Calculated properties

amorphous Ga-Zn oxide (Ga:Zn = 1:5), Zn atom (bonded to 4 O; 3.90 Å from the defect) at an O vacancy (charge +2; the missing O was bonded to 1 Ga and 3 Zn; nearest metals Zn at 2.3 Å, Zn at 2.4 Å, Zn at 2.5 Å, Ga at 3.1 Å and Zn at 3.4 Å) by DFT-r2SCAN (remark: not checked against measurements; a learned potential made the glass; includes a lasting rearrangement of the glass; without the cell's charged background, about 0.2 eV higher per unit of positive charge; with the core hole its sign may differ) → initial-state zinc 1s core-electron binding energy minus its mean value in the film without defects 0.19 eV, ΔE$_B$(Zn 1s, initial state) with respect to the same site in the defect-free cell -0.11 eV
aqueous-phase H$_3$PO$_4$ attack that cleaves the Ti–O bond of the Ti-silicate model cluster Ti(OSiH$_3$)$_2$(OH)-OSiH$_3$, explicit solvation by 3 further H2O, 1 mol dm⁻³ etchant, mechanism in which the metal first coordinates the new ligand by ωB97M-V/C-PCM//B3LYP-D4 (remark: this method missed its lab check; no saddle was found, so a constrained structure stands in for it; includes the metal's uptake of water; the metal may hold too few waters; forms with a further bridge, which can be much lower, were left out) → Gibbs free energy change from the isolated reactants to transition state 3 (titanium–oxygen bond scission) at 25 °C 26.7 kJ/mol
pristine Mo(110) after an uptake of 7.2 N atoms nm⁻², recoil ejection of N from the surface, 6.784 eV primary knock-on atom N in the topmost position, 3 N–Mo bonds to the slab, directed along the normal toward vacuum, 0.84 nm² cell, 0 K, one simulation by r²SCAN molecular dynamics → peak magnitude of the restoring force acting on the N recoil 6.37 eV/Å, displacement of N along the outward surface normal at the maximum restoring force 0.71 Å, polar ejection angle θ as the N clears the surface 17 °, kinetic energy of the outgoing nitrogen atom transverse to the surface normal as it comes free 0.02 eV, kinetic energy of the substrate when N clears the surface 0.25 eV, maximum substrate atom displacement at the moment of N escape 0.26 Å
thermal ABC-type ALD of Ti$_5$Si$_3$ (A = TiF$_4$, B = SiH$_4$, C = H$_2$) on Si/Ti-terminated Ti$_5$Si$_3$(0001), doses: 10 Pa for 2 s then 100 Pa for 10 s then 100 Pa for 10 s, with 5 s purges by a mean-field microkinetic model on RPBE//rev-vdW-DF2 (worse than guessing on published processes) (remark: this model missed its lab check; some by-products' volatility is assumed; self-limited growth) → net Si loading per cycle at T = 200 °C 0.21 atoms/nm², net Ti loading per cycle at T = 200 °C 0.25 atoms/nm²
α-beryllium oxide, $\mathrm{K_{Be}}$, dopant-favourable growth limit, (Δμ_K, Δμ_Be) = (-1.59, -4.85) eV with respect to the elements by r²SCAN with HSE06 band edges + a polaron self-interaction correction (remark: not converged with the cell's size; not checked against measurements) → formation energy at the VBM for charge state 0 6.41 eV
monoclinic hafnium oxide (space group P2$_1$/c), $\mathrm{Ba_{Hf}}$, charge -1, spin 1/2, about C1 symmetry, nucleus: Hf with 7 O at 1.98 to 2.33 Å, 2.28 Å from the atom with the most spin by DFT-HSE06 (remark: this charge is never the stable one; the isotropic part lacks core polarization) → isotropic hyperfine coupling constant of ¹⁷⁷Hf -20.1 MHz, ¹⁷⁷Hf dipolar HFC A$_{dip}$ (A∥ = A$_{iso}$ + 2A_dip) -0.63 MHz
short-circuited HfN(111)/Ga$_{0.67}$Sc$_{0.33}$N(0001)/HfN(111) capacitor with a wurtzite film and N-terminated electrodes, 8 cation layers thick, ordered alloy with minority cations in zigzag chains, rock-salt HfN strained to match the film, abrupt interfaces, single domain by r²SCAN+rVV10 (remark: not checked against measurements; an electrode reconstructed) → normal component of the electric field within the film (negative if directed against the polarisation) -8.8 MV/cm
low-density amorphous structure of InGaZnO$_4$ at 5.24 grams per cubic centimetre, O atom (neighbours Ga at 1.85 Å (which has 4 O), Ga at 1.99 Å (5 O), In at 2.23 Å (6 O), In at 2.47 Å (5 O); 3.33 Å from the defect) at an O vacancy (charge +2; the missing O was bonded to 2 Ga and 1 Zn; nearest metals Zn at 2.3 Å, Ga at 2.5 Å, Ga at 2.7 Å, In at 3.3 Å and Ga at 3.8 Å), broadened by 1 eV, energy scale aligned to the experimental peak of ZnO by r²SCAN with half a core hole (remark: such values missed their lab check; a learned potential made the glass; includes a lasting rearrangement of the glass) → O K-edge absorption onset at a cross section of 0.25 Mb 532.03 eV, O K-edge XAS centroid (528–548 eV) 539.11 eV, O K-edge NEXAFS peak position (1st of 3) 534.6 eV, photon energy of O K-edge absorption peak 2 of 3 537.6 eV, O K-edge XANES peak position (peak 3 of 3) 541.2 eV